{"compound": "Bi1 K1 O6 Ti2", "space_group": "Pmm2", "system": "at 7.5 GPa", "method": "DFT (PBEsol)", "calculated smallest direct gap [eV]": 2.668, "measured": "K0.5Bi0.5TiO3 (alloy, P4mm) at ambient pressure: optical gap 3.01 eV (ceramic, direct-gap Tauc plot, UV-visible Tauc plot)"}
{"compound": "TiVO4", "space_group": "P-421m", "method": "LAK", "density of states within about 0.4 eV of the Fermi level [states/eV per atom]": 0.363, "spin polarisation near the Fermi level [%]": 99.88, "largest spin moment on one atom [μB]": 1.035}
{"compound": "Fe1 Ge1 Mn1", "space_group": "P6_3/mmc", "system": "strained +4.5% in shear between [1-100] and [0001]", "method": "DFT (PBEsol)", "magnetic moment [μB/atom]": 0.90}
{"compound": "C2 F1 Ti3", "space_group": "P-4m2", "method": "DFT (PBEsol)", "density of states within about 0.2 eV of the Fermi level [states/eV per atom]": 0.843}
{"compound": "Fe2 Mn1 Pd4 Pt5", "space_group": "Pmm2", "system": "[010] axis strained uniaxially by -1%", "method": "DFT (PBEsol)", "calculated band gap [eV]": 0.00}
{"compound": "Cu15Al4", "space_group": "P4/mmm", "system": "-1% biaxial strain in the (001) plane", "method": "EAM (force field)", "energy relative to the unstrained cell [meV/atom]": 0.969, "mean in-plane stress, positive in tension [GPa]": -1.279}
{"compound": "Nb1 O6 Rb2 Sb1", "space_group": "Fm-3m", "method": "DFT (PBEsol)", "shear modulus (Hill average) [GPa]": 122.5, "Young's modulus (Hill average) [GPa]": 297.6, "elastic constant C11 [GPa]": 370.2, "elastic constant C12 [GPa]": 75.21, "elastic constant C44 [GPa]": 108.2}
{"compound": "ordered Cd0.5Zn0.5S", "space_group": "P-4m2", "system": "at 1.5 GPa", "method": "DFT (PBEsol)", "hole mass (harmonic mean over directions) [m_e]": 0.317}
{"compound": "As1 Ni1 Si1", "space_group": "F-43m", "method": "SevenNet-0 (machine-learned potential)", "formation energy [eV/atom]": -0.20}
{"compound": "Mo1 Nb1 P3 Ta1", "space_group": "Amm2", "method": "PET-MAD-S 1.6 (machine-learned potential)", "bulk modulus [GPa]": 176}
{"compound": "I2 Sn1", "system": "nanosheet", "method": "PET-OMat-S (machine-learned potential)", "mean in-plane Young's modulus of the sheet [N/m]": 14.18}
{"compound": "Cs1 F1 N2 W1", "space_group": "P4/mmm", "method": "DFT (PBE)", "volume [Å³/atom]": 15.0}
{"compound": "Se1 Te1 W1", "space_group": "P-6m2", "method": "PBE+D3(BJ)", "formation energy [eV/atom]": -0.30}
{"compound": "Fe3 Ni1 O6", "space_group": "R3", "method": "DFT (PBEsol)", "remark": "doubtful", "formation energy [eV/atom]": -1.23}
{"compound": "ordered Al0.75Ga0.25P", "space_group": "P-43m", "system": "+1.5% strain along [001], no Poisson relaxation", "method": "DFT (PBEsol)", "lowest optical phonon at the zone centre (negative if imaginary) [cm⁻¹]": 115.1, "mean electronic relative permittivity": 8.935, "long-wavelength refractive index (mean over directions)": 2.989}
{"compound": "Ag1 Al1 Cu1", "space_group": "C2/m", "method": "EAM (force field)", "remark": "doubtful: it relaxed to a cell whose proportions differ from the given one's by over 8%", "bulk modulus [GPa]": 125}
{"compound": "MoPdGe", "space_group": "P-62m", "system": "+1.5% biaxial strain in the (10-10) plane", "method": "PET-OMat-S (machine-learned potential)", "volume [Å³/atom]": 15.7}
{"compound": "C1 N1 Zr2", "space_group": "R-3m", "method": "DFT (PBE)", "volume [Å³/atom]": 12.6}
{"compound": "CoNbS4", "system": "sheet, +1% uniaxial strain along a shortest lattice vector", "method": "DFT (PBE)", "remark": "doubtful: the gap is so narrow that the bands may be crossed or inverted", "calculated band gap [eV]": 0.04}
{"compound": "Al1 Ga2 In1 Sb4", "space_group": "Pm", "system": "biaxially strained by +1.6% in the (001) plane", "method": "PET-OMAD-S (machine-learned potential)", "energy relative to the unstrained cell [meV/atom]": 4.472, "mean in-plane stress, positive in tension [GPa]": 1.461}
{"compound": "Ba2 O6 Sn1 Ti1", "space_group": "Pmm2", "system": "[001] axis strained uniaxially by -1.6%", "method": "DFT (PBE)", "energy relative to the unstrained cell [meV/atom]": 1.753, "uniaxial stress, positive in tension [GPa]": -2.448}
{"compound": "K3AgCr2O8", "space_group": "P-3m1", "system": "on the lattice of K3NaCr2O8", "method": "DFT (PBE)", "remark": "doubtful", "hole mass (harmonic mean over directions) [m_e]": 5.319}
{"compound": "Al1 N1", "space_group": "P6_3/mmc", "method": "rVV10", "electron effective mass [m_e]": 0.30}
{"compound": "scheelite-type NaO4I", "system": "at 3 GPa", "method": "HSE06@PBE", "calculated smallest direct gap [eV]": 3.892}